First-principles data

1. Cd3 Pb4 Se8 Sn1 (space group No. 6), neutral V_{Cd} (site 1 of 3), supercell size: 32 atoms: DFT-HSE06 mean outward shift of the defect site's first shell of neighbours 0.217 Å, largest shift of a host atom 0.439 Å
2. orthorhombic perovskite ScVO3, neutral v_{O} (site 2 of 2), supercell size: 40 atoms: DFT-r2SCAN mean outward shift of the defect site's first shell of neighbours -0.025 Å, largest shift of a host atom 0.098 Å
3. MgSc2Sn2 (space group P4/mbm), neutral Mg vacancy, 30-atom cell: DFT-r2SCAN mean outward shift of the defect site's first shell of neighbours -0.240 Å, largest shift of a host atom 0.382 Å
4. CsIn5S8 (space group C2/m), neutral In vacancy (site 2 of 3), 28-atom cell: DFT-r2SCAN mean outward shift of the defect site's first shell of neighbours 0.367 Å, largest shift of a host atom 1.797 Å
5. CdHg5SeTe5 (space group P1), neutral Te vacancy (site 1 of 5), 24-atom cell: DFT-PBEsol mean outward shift of the defect site's first shell of neighbours -0.293 Å, largest shift of a host atom 2.814 Å
6. Ag1 B1 Ge1 O4 (space group No. 82), neutral V_{Ag}, supercell size: 28 atoms: DFT-r2SCAN mean outward shift of the defect site's first shell of neighbours 0.010 Å, largest shift of a host atom 0.045 Å
7. Cr1 Fe3 Ta2 (space group No. 166), neutral Fe_{Cr}, supercell size: 24 atoms: DFT-r2SCAN mean outward shift of the defect site's first shell of neighbours -0.015 Å, largest shift of a host atom 0.018 Å
8. Rh1 Si2 Y2 (space group No. 12), neutral V_{Si} (next to 3 Rh, 1 Si and 5 Y), supercell size: 30 atoms: DFT-r2SCAN mean outward shift of the defect site's first shell of neighbours 0.034 Å, largest shift of a host atom 0.365 Å
9. Hf3 Se6 Te2 Ti1 (space group No. 10), neutral V_{Te}, supercell size: 24 atoms: r²SCAN+D3(BJ) mean outward shift of the defect site's first shell of neighbours -0.037 Å, largest shift of a host atom 0.062 Å
10. Ca2 Ga1 Ge4 Zn3 (space group No. 115), neutral V_{Zn} (5-fold site), supercell size: 30 atoms: DFT-r2SCAN mean outward shift of the defect site's first shell of neighbours -0.206 Å, largest shift of a host atom 0.212 Å
11. Se3 Si1 Te3 Y8 (space group No. 166), neutral Te_{Se}, supercell size: 30 atoms: DFT-r2SCAN mean outward shift of the defect site's first shell of neighbours 0.130 Å, largest shift of a host atom 0.160 Å
12. Bi1 K1 S1 Te1 (space group No. 160), neutral V_{Te}, supercell size: 28 atoms: DFT-r2SCAN mean outward shift of the defect site's first shell of neighbours -0.229 Å, largest shift of a host atom 0.511 Å
13. Cu2 Hf1 S1 Se2 (space group No. 2), neutral V_{Se} (4-fold site), supercell size: 24 atoms: DFT-HSE06 mean outward shift of the defect site's first shell of neighbours -0.540 Å, largest shift of a host atom 2.178 Å
14. HfZr3S4Se4 (space group P1), neutral Zr vacancy (site 3 of 3), 24-atom cell: r²SCAN+D3(BJ) mean outward shift of the defect site's first shell of neighbours -0.273 Å, largest shift of a host atom 1.880 Å
15. ZnMoN2 (space group P63mc), neutral Mo vacancy, 32-atom cell: DFT-r2SCAN mean outward shift of the defect site's first shell of neighbours 0.098 Å, largest shift of a host atom 0.446 Å
16. Ba1 Mn2 Sn2 (space group No. 139), neutral V_{Ba}, supercell size: 25 atoms: DFT-PBEsol mean outward shift of the defect site's first shell of neighbours -0.013 Å, largest shift of a host atom 0.049 Å
17. Cu1 Mg1 Ni1 Sc1 (space group No. 216), neutral Ni_{Mg}, supercell size: 32 atoms: DFT-r2SCAN mean outward shift of the defect site's first shell of neighbours -0.113 Å, largest shift of a host atom 0.135 Å
18. Al2 Fe1 Mn1 Pt2 Ti2 (space group No. 115), neutral Al_{Ti}, supercell size: 32 atoms: DFT-PBEsol mean outward shift of the defect site's first shell of neighbours -0.013 Å, largest shift of a host atom 0.031 Å
19. Hg1 Si1 Te4 Tl2 (space group No. 121), neutral V_{Si}, supercell size: 32 atoms: DFT-r2SCAN mean outward shift of the defect site's first shell of neighbours 0.588 Å, largest shift of a host atom 0.932 Å
20. Ca1 Cd2 Cs2 Te4 (space group No. 12), neutral Ca_{Cd}, supercell size: 36 atoms: DFT-HSE06 mean outward shift of the defect site's first shell of neighbours 0.132 Å, largest shift of a host atom 0.196 Å
21. As1 Co4 Ge3 La2 (space group No. 99), neutral Ge_{Co} (next to 2 As and 2 Ge), supercell size: 30 atoms: DFT-r2SCAN mean outward shift of the defect site's first shell of neighbours 0.209 Å, largest shift of a host atom 0.237 Å
22. Cu2 Mn1 Ni1 (space group No. 119), neutral V_{Cu} (site 2 of 2), supercell size: 32 atoms: DFT-PBEsol mean outward shift of the defect site's first shell of neighbours -0.028 Å, largest shift of a host atom 0.085 Å
23. Sr2YRh4Sb3 (space group P-4m2), neutral Sb vacancy (5-fold site), 30-atom cell: DFT-r2SCAN mean outward shift of the defect site's first shell of neighbours 0.088 Å, largest shift of a host atom 0.218 Å
24. Ni1 Si4 Ti1 (space group No. 12), neutral V_{Si} (next to 4 Ni and 6 Si), supercell size: 36 atoms: DFT-r2SCAN mean outward shift of the defect site's first shell of neighbours -0.022 Å, largest shift of a host atom 0.062 Å